First-principles data

## TiMo2Au (P42/mmc)
r²SCAN results
shear elastic modulus: 66 GPa
Young's modulus (Y): 181 GPa

## nickel chromium oxide Ni8Cr2O11 (#147)
r2SCAN+U results
average volume per atom: 9 Å³/atom

## Ge(SeO3)2 (Pa-3)
r2SCAN+rVV10 results
bulk modulus K: 67 GPa

## InGaAs2 (I-42d), temperature: 300
r2SCAN+rVV10 results
κ_ph ∥ c (300 K, BTE, r2SCAN): 15.42 W m-1 K-1
lab value: In0.5Ga0.5As (alloy, F-43m): thermal conductivity 0.05 W/(cm K) (polycrystal, lattice part, minimum of the alloy series)

## Ba-Cu-Al compound BaCu9Al2 (#141)
r²SCAN results
E_surf for the lowest-energy termination of the most easily formed face: 0.60 J/m²

## Ca7BeMn8Te8O48 (#1)
r2SCAN+U results
shear elastic modulus: 58 GPa
Young's modulus (Y): 148 GPa

## TaNbO5 (Pnma)
r2SCANh results
calculated direct band gap: 3.82 eV
calculated energy gap including spin-orbit interaction: 3.80 eV
theoretical density: 4.73 g/cc
energy relative to the most stable decomposition products: 91 meV/atom

## KC2Sb (#63)
r²SCAN results
ΔE_f: -0.3 eV atom⁻¹

## tin iridium telluride SnIr3Te5 (#10)
r²SCAN results
ΔE_f: -0.4 eV atom⁻¹

## Y2UN3 (Immm)
r²SCAN results
site magnetic moment (max.): 1.52 μ_B
magnetization: 0.00 T
magnitude of the spin polarization at the Fermi level: 0.00 %
min(E_non-FM) − E_FM: -46 meV per magnetic atom

## TiTa3Si2 (Cmmm)
r²SCAN results
average volume per atom: 16 Å³/atom

## SrHf(BO3)2 (R-3)
r2SCAN+U ΔSCF results
ΔE_Stokes(Eu²⁺): 0.26 eV

## AgWS2I (#13)
r2SCAN+rVV10 results
average volume per atom: 24 Å³/atom

## Ba2Pb2As2O (#166)
HSE results
band gap E_g of an isolated single layer at the HSE06 level: 1.97 eV

## cesium scandium oxide CsSc3O5 (#12), (100) slab
r2SCAN+rVV10 results
surface energy per unit area: 0.5 J/m²

## Lu-Ta-Re-Os compound LuTa3ReOs3 (#166), (11-23) slab
r²SCAN results
surface energy per unit area: 2.8 J/m²